Calculated properties

Crystal & Symmetry & System & Theory & Remark & Result & measured \\
\hline
InScMgSiO$_{6}$ & R3 & cell parameters taken from MgAlInSiO$_{6}$ & AM05 & doubtful & hole effective mass (harmonic mean over directions) 2.951 m_e & - \\
wurtzite zinc telluride & P6$_{3}$mc & -2.4% biaxial (10-10) strain at constant perpendicular cell length & TASK & - & hole effective mass (harmonic mean over directions) 0.355 m_e & unstrained ZnTe (zinc blende, F-43m): hole mass = 0.6 m_e (single value) \\
AlScAgLiSe$_{4}$ & Aem2 & - & AK13 & doubtful & hole effective mass (harmonic mean over directions) 1.127 m_e & - \\
Ba3PbS4 & P4/mmm & - & WC & - & hole effective mass (harmonic mean over directions) 0.331 m_e & - \\
InScY$_{2}$Na$_{4}$Se$_{8}$ & C2/m & - & PBEsol & - & hole effective mass (harmonic mean over directions) 0.317 m_e & - \\
PtZrS$_{4}$ & P2/m & uniaxially strained by +1% along [001] & r²SCAN+D3(BJ) & doubtful & hole effective mass (harmonic mean over directions) 0.676 m_e & - \\
MnCs$_{3}$O$_{4}$ & I-42m & - & r2SCAN & doubtful & hole effective mass (harmonic mean over directions) 3.566 m_e & - \\
WTiO$_{5}$ & Pmc2$_{1}$ & uniaxially strained by +0.75% along [100] & PBEsol & doubtful & hole effective mass (harmonic mean over directions) 4.350 m_e & - \\
bismuth oxide fluoride & R-3m & +1.5% shear, axes [1-100] and [0001] & rVV10 & doubtful & hole effective mass (harmonic mean over directions) 1.658 m_e & - \\
CdLiPS$_{4}$ & I-4 & - & TPSS & - & hole effective mass (harmonic mean over directions) 1.089 m_e & - \\
C$_{6}$H$_{4}$BrNO$_{2}$ & P1 & pressurized to 2 GPa & PBEsol+D3(BJ) & doubtful & hole effective mass (harmonic mean over directions) 2.737 m_e & - \\
In$_{2}$BeSiN$_{4}$ & I-42m & - & mBJ & doubtful & hole effective mass (harmonic mean over directions) 0.573 m_e & - \\
C$_{6}$H$_{6}$S$_{6}$ & P2$_{1}$/c & pressurized to 1.5 GPa & r²SCAN+D3(BJ) & - & hole effective mass (harmonic mean over directions) 4.416 m_e & - \\
Al$_{2}$GaTe$_{3}$ & C2/m & - & rev-vdW-DF2 & - & hole effective mass (harmonic mean over directions) 0.362 m_e & - \\
Fr$_{2}$AsOF$_{5}$ & I4mm & pressurized to 1.5 GPa & r²SCAN+D3(BJ) & doubtful & hole effective mass (harmonic mean over directions) 2.200 m_e & - \\
ordered Cd$_{0.5}$Mg$_{0.5}$Se$_{0.5}$Te$_{0.5}$ & R3m & - & r²SCAN+rVV10 & - & hole effective mass (harmonic mean over directions) 0.310 m_e & - \\
Tl$_{3}$RbI$_{4}$ & Cmmm & - & r2SCAN & doubtful & hole effective mass (harmonic mean over directions) 0.440 m_e & - \\
FrCsAu6Se4 & C2/m & - & r2SCAN & - & hole effective mass (harmonic mean over directions) 0.628 m_e & - \\
LiSc2BiO6 & R3 & -0.75% biaxial strain in the (0001) plane & AM05 & - & hole effective mass (harmonic mean over directions) 2.004 m_e & - \\
MgAs$_{2}$O$_{6}$ & P-42$_{1}$m & - & r2SCAN & - & hole effective mass (harmonic mean over directions) 2.351 m_e; G$_{VRH}$ 93.17 GPa; Hill Young's modulus E$_{H}$ 237.4 GPa; c$_{13}$ 125.8 GPa; c$_{33}$ 407.0 GPa & - \\
MgSnPSb & I212121 & on the lattice of MgSnPAs & TPSS & - & hole effective mass (harmonic mean over directions) 0.212 m_e & - \\
K$_{2}$SI$_{3}$Br$_{3}$ & Fmm2 & +1.6% isotropic strain within the (001) plane & rMS-RPBEl & doubtful & hole effective mass (harmonic mean over directions) 0.899 m_e & - \\
C38H22 & P21/c & - & r²SCAN+D3(BJ) & - & hole effective mass (harmonic mean over directions) 3.007 m_e & - \\
GaCd$_{2}$LiS$_{4}$ & I-42m & - & TASK & - & hole effective mass (harmonic mean over directions) 0.616 m_e & - \\
SnBr$_{2}$I$_{2}$ & C2/c & - & LDA & - & hole effective mass (harmonic mean over directions) 1.988 m_e & - \\
M'-yttrium tantalate & - & +3.6% shear, axes [010] and [001] & AM05 & - & hole effective mass (harmonic mean over directions) 1.923 m_e & - \\
SnPbLi$_{2}$S$_{2}$Se$_{2}$ & P-42$_{1}$m & - & HLE16 & doubtful & hole effective mass (harmonic mean over directions) 1.016 m_e & - \\
SnS2 & Fd-3m & at 2 GPa & GLLB-SC & - & hole effective mass (harmonic mean over directions) 0.848 m_e & - \\
ordered HfGe$_{0.5}$Si$_{0.5}$O$_{4}$ & P-4m2 & +1.5% isotropic strain within the (001) plane & mBJ & - & hole effective mass (harmonic mean over directions) 2.977 m_e & - \\
Ga$_{4}$SiC$_{4}$ & P6$_{3}$mc & +1.5% biaxial (0001) strain at constant perpendicular cell length & r2SCAN & - & hole effective mass (harmonic mean over directions) 0.461 m_e; average in-plane normal stress (+ tensile, − compressive) 6.667 GPa & - \\
β-acetonitrile (C2H3N) & Cmc21 & at 4 GPa & TASK & - & hole effective mass (harmonic mean over directions) 1.429 m_e & - \\
YLaRb$_{2}$O$_{4}$ & P2/m & - & PBEsol & - & hole effective mass (harmonic mean over directions) 1.076 m_e; median optical excitation energy 8.601 eV & - \\